monoclinic ordered W₀.₂₅Mo₀.₇₅ [P2/m, No. 10] was studied in LDA, where its density of states within about 0.2 eV of the Fermi energy equals 0.581 states/eV per atom and its average Fermi velocity equals 7.086 10⁵ m/s.
Within PBEsol, PbSi5 [P3m1] is found to have a density of states within about 0.2 eV of the Fermi energy of 0.179 states/eV per atom, a polycrystalline shear modulus in the Voigt-Reuss-Hill approximation of 35.64 GPa, a Hill-averaged Young's modulus of 91.87 GPa, an elastic tensor component C11 of 119.8 GPa, an elastic tensor component C12 of 52.61 GPa and an elastic tensor component C13 of 41.06 GPa.
Within AM05, CoCdSi2As2 [R3m] is found to have a density of states within about 0.2 eV of the Fermi energy of 0.553 states/eV per atom.
Within PBEsol, hexagonal MoP (uniaxial strain ∥ [11-20]: -3%, transverse dimensions constant) is found to have a density of states within about 0.2 eV of the Fermi energy of 0.358 states/eV per atom, an average Fermi velocity of 6.650 10⁵ m/s, a total energy per atom referenced to zero strain of 15.22 meV atom⁻¹ and an applied uniaxial stress (σ > 0 for tension) of -12.01 GPa.
karelianite (O₃V₂) was studied in PBEsol (remark: doubtful), where its density of states within about 0.2 eV of the Fermi energy equals 0.304 states/eV per atom and its near-E_F spin polarization equals 19.72 %.
orthorhombic Mo₃NbTaTi [Cmm2, No. 35] ([001]–[010] shear strain: +0.75%) was studied in PBE, where its density of states within about 0.2 eV of the Fermi energy equals 0.966 states/eV per atom.
monoclinic ordered PtSi₀.₂₅Ge₀.₇₅ [Pm, No. 6] (biaxially strained by +1% in the (010) plane) was studied in PBEsol, where its density of states within about 0.2 eV of the Fermi energy equals 0.247 states/eV per atom, its total energy per atom referenced to zero strain equals 1.748 meV atom⁻¹ and its average in-plane stress (σ_xx + σ_yy)/2 (tensile > 0) equals 1.898 GPa.
trigonal Br₆CoMnTl₂ [P-3m1, No. 164] (biaxially strained by +2.25% in the (0001) plane) was studied in PBE, where its density of states within about 0.2 eV of the Fermi energy equals 0.685 states/eV per atom, its maximum site-projected spin moment equals 4.253 μB, its total energy per atom referenced to zero strain equals 2.094 meV atom⁻¹ and its average in-plane stress (σ_xx + σ_yy)/2 (tensile > 0) equals 0.495 GPa.
Within PBE+D3(BJ), 1T-PtSe₂ (+2.4% [1-100] uniaxial strain) is found to have a density of states within about 0.2 eV of the Fermi energy of 0.233 states/eV per atom, a total energy per atom referenced to zero strain of 4.717 meV atom⁻¹ and an applied uniaxial stress (σ > 0 for tension) of 3.293 GPa.
Within PBEsol+D3(BJ), rhombohedral As₂BeGe [R3m, No. 160] (at the lattice parameters of BeSnAs₂) is found to have a density of states within about 0.2 eV of the Fermi energy of 0.090 states/eV per atom.
Within PBE, a 2D form of NbSSe (biaxially strained in plane by -0.5%) is found to have a density of states within about 0.2 eV of the Fermi energy of 0.921 states/eV per atom, a total energy per atom referenced to zero strain of 0.770 meV atom⁻¹ and a mean in-plane 2D stress (positive = tensile) of -0.671 N/m.
η-AuSn4 [Ccce] (-0.5% biaxial strain in the (001) plane) was studied in PBEsol+D3(BJ), where its density of states within about 0.2 eV of the Fermi energy equals 0.439 states/eV per atom.